| Crystal | Space group | Case | Functional | Remark | Isotropic part of the ²⁹Si hyperfine tensor [MHz] | ²⁹Si dipolar hyperfine coupling T (A∥ = a_iso + 2T) [MHz] |
|---|---|---|---|---|---|---|
| beta-Si3N4 | P6_3/m | C–O complex (C_N–O_i), charge +2, spin 1/2, on the N site with 3 Si at a mean 1.73 Å, about C1 symmetry, nucleus: Si with 4 N at 1.70 to 1.92 Å, 2.75 Å from the atom with the most spin | PBEsol on HSE06 geometries | the isotropic part lacks core polarization | -65.6 | -3.48 |